Computed values

Crystal	Symmetry	Case	Method	Remark	Weakest principal silicon-29 hyperfine coupling [MHz]	Median-magnitude eigenvalue of A(²⁹Si) [MHz]	Largest-magnitude principal value of the ²⁹Si hyperfine tensor [MHz]
diamond cubic Si	Fd-3m	Zn on Si's site next to interstitial Cr, charge -1, spin 5/2, about C3v symmetry, nucleus: Si with 4 Si at 2.32 to 2.41 Å and 1 Cr at 2.51 Å, 2.51 Å from the atom with the most spin, mean of 3 alike	HSE06	the isotropic part lacks core polarization	8.88	9.57	11.2
tetragonal hafnium orthosilicate (HfSiO4)	I4_1/amd	La_Hf-H_i complex, charge +1, spin 1/2, about C1 symmetry, nucleus: Si with 4 O at 1.60 to 1.65 Å, 1.65 Å from the atom with the most spin	HSE06	the defect's images may have set the spin's place; the isotropic part lacks core polarization	22.5	25.0	25.7
4H-silicon carbide	P6_3mc	C_Si-Mg_Si complex, 4H polytype, charge +1, spin 3/2, on the hexagonal site of Si and the quasi-cubic site of Si, about Cs symmetry, nucleus: Si with 4 C at 1.87 to 1.88 Å, 1.87 Å from the atom with the most spin	HSE06	the isotropic part lacks core polarization	10.2	10.2	10.9
β-silicon nitride	-	Si_N-Ti_Si complex, charge +2, spin 3/2, on the N site with 3 Si at a mean 1.74 Å, about Cs symmetry, nucleus: Si with 4 N at 1.73 to 1.74 Å, 4.85 Å from the atom with the most spin, mean of 2 alike	HSE06	the ground state is unsure; the isotropic part lacks core polarization	-5.08	-5.22	-6.69
orthorhombic disilicon dinitride oxide (Si2N2O)	Cmc2_1	vanadium-for-Si substitution, charge 0, spin 1/2, about C1 symmetry, nucleus: Si with 1 O at 1.62 Å and 3 N at 1.71 to 1.73 Å, 2.97 Å from the atom with the most spin	HSE06	the isotropic part lacks core polarization	-13.8	-14.4	-17.8
zinc-blende SiGe	F-43m	B on Ge's site next to interstitial F, an ordered alloy, charge -1, spin 1/2, about Cs symmetry, nucleus: Si with 4 Ge at 2.35 to 2.40 Å, 2.35 Å from the atom with the most spin	HSE06	this charge is never the stable one; probably depends on the cell's size; the isotropic part lacks core polarization	-53.7	-54.1	-58.0
tetragonal zirconium orthosilicate (ZrSiO4)	I4_1/amd	V_O-V_Si complex, charge -1, spin 1/2, about C1 symmetry, nucleus: Si with 4 O at 1.62 to 1.63 Å, 5.49 Å from the atom with the most spin	HSE06	this charge is never the stable one; the isotropic part lacks core polarization	-0.35	-0.39	-0.91